Calculated properties

Within rVV10, SnMoS₄ (space group P6̄m2, No. 187) is found to have an E_f of -0.49 eV atom⁻¹. Within MACE-MPA-0 (machine-learned potential), B₃SbP₄ (space group P4̄m2, No. 115) is found to have an E_f of -0.10 eV atom⁻¹. Within WC, InGa2PAs2 (space group Imm2) (remark: doubtful: it includes the strain energy of another functional's geometry) is found to have an E_f of -0.28 eV atom⁻¹. Within SevenNet-l3i5 (machine-learned potential), PtPbSi (space group F4̄3m, No. 216) is found to have an E_f of -0.07 eV atom⁻¹. Within PBE+D3(BJ), GaB3SbAs3 (space group Ima2) (remark: doubtful: it includes the strain energy of another functional's geometry) is found to have an E_f of 0.23 eV atom⁻¹. Within DFT (PBEsol), Mg2CdZnO4 (space group P4/mmm) is found to have an E_f of -1.89 eV atom⁻¹. KW3O9 (space group P6mm) was studied in DFT (PBE), where its E_f equals -2.18 eV atom⁻¹. cesium bismuthide (Cs₃Bi) (space group Fm3̄m, No. 225) was studied in DFT (PBEsol), where its E_f equals -0.38 eV atom⁻¹. PdAuSb (space group P4/nmm, No. 129) was studied in MACE-MPA-0 (machine-learned potential), where its E_f equals -0.16 eV atom⁻¹. Within PET-OMat-S (machine-learned potential), Sn₃Ge₂Pb (space group Imm2, No. 44) is found to have an E_f of 0.10 eV atom⁻¹. Within DFT (PBE), Sn₂FeNbO₆ (space group P4/mmm, No. 123) (remark: not the ground state) is found to have an E_f of -1.62 eV atom⁻¹. Within MACE-MPA-0 (machine-learned potential), InGaSb2N4 (space group Pm) is found to have an E_f of 0.28 eV atom⁻¹. Within SevenNet-0 (machine-learned potential), Al₂InN₃ (space group C2/m, No. 12) is found to have an E_f of -0.56 eV atom⁻¹. Within DFT (PBEsol), CuAu₂AgSn₄ (space group P2/m, No. 10) is found to have an E_f of -0.14 eV atom⁻¹. HfNb₄N₅ (space group Immm, No. 71) was studied in PET-MAD-S 1.6 (machine-learned potential), where its E_f equals -1.32 eV atom⁻¹. Within SevenNet-0 (machine-learned potential), calcium magnesium oxide (CaMgO₂) (space group Fd3̄m, No. 227) is found to have an E_f of -2.77 eV atom⁻¹. Within PET-OMAD-S (machine-learned potential), In2GaBAs4 (space group I-4) is found to have an E_f of -0.10 eV atom⁻¹. Within rVV10, CsLiZnF₄ (space group P4/mmm, No. 123) is found to have an E_f of -2.62 eV atom⁻¹. Within DFT-LDA, RuRh (space group Pm3̄m, No. 221) (remark: doubtful: it includes the strain energy of another functional's geometry) is found to have an E_f of 0.61 eV atom⁻¹. Within DFT (PBE), FeNiSi4 (space group P4/mmm) is found to have an E_f of -0.37 eV atom⁻¹. ordered Rb₂Zn₀.₅Hg₀.₅Cl₄ (space group Pm, No. 6) was studied in DFT (PBEsol), where its E_f equals -1.56 eV atom⁻¹. Within DFT (PBE), lanthanum hexaboride (LaB₆) (space group Pm3̄m, No. 221) is found to have an E_f of -0.56 eV atom⁻¹. When it is measured, the formation enthalpy is -400.4 kJ/mol (298 K, solution calorimetry in Pt). Rb₇CrP₄ (space group Pmn2₁, No. 31) was studied in DFT (PBE), where its E_f equals -0.22 eV atom⁻¹. Pb₂ZrNbO₆ (space group R3m, No. 160) was studied in rSCAN (remark: doubtful: it includes the strain energy of another functional's geometry), where its E_f equals -2.44 eV atom⁻¹. scandium(III) telluride (Sc₂Te₃) (space group R3̄m, No. 166) was studied in PBE+D3(BJ), where its E_f equals -1.18 eV atom⁻¹. A sheet of indium monotelluride (InTe) was studied in DFT (PBEsol), where its E_f equals -0.27 eV atom⁻¹. Within MS2, wurtzite Si₀.₅Ge₀.₅ (remark: doubtful: it includes the strain energy of another functional's geometry) is found to have an E_f of 0.06 eV atom⁻¹. AsP₃ (space group Cm, No. 8) was studied in r2SCAN meta-GGA (remark: doubtful: it includes the strain energy of another functional's geometry), where its E_f equals 0.04 eV atom⁻¹. BaSnZr₂O₆ (space group Pmm2, No. 25) was studied in SevenNet-l3i5 (machine-learned potential), where its E_f equals -2.80 eV atom⁻¹. Within PET-OMat-S (machine-learned potential), CoFe (space group C2/m) is found to have an E_f of -0.02 eV atom⁻¹. CaTi₃O₆ (space group P4/mmm, No. 123) was studied in vdW-DF-cx (remark: doubtful: it includes the strain energy of another functional's geometry), where its E_f equals -2.97 eV atom⁻¹. TaNb₂N₃ (space group P6̄m2, No. 187) was studied in DFT-LDA, where its E_f equals -1.58 eV atom⁻¹.